ThCr2Si2-type BaRu₂As₂ (I4/mmm) was studied in r²SCAN, where its density of states within about 0.4 eV of the Fermi level equals 0.353 states/eV per atom. TaWMo (I4mm) was studied in GGA-PBEsol, where its density of states within about 0.4 eV of the Fermi level equals 0.428 states/eV per atom.